Calculated properties

formula, space group, theory, shear modulus of elasticity [GPa], E [GPa], Poisson ratio, density [g/cm^3], bulk modulus of elasticity [GPa], universal anisotropy
AgZn₆Al₃, No. 164, r²SCAN, 30.0, 81.3, 0.35, 6.36, 91.1, 2.1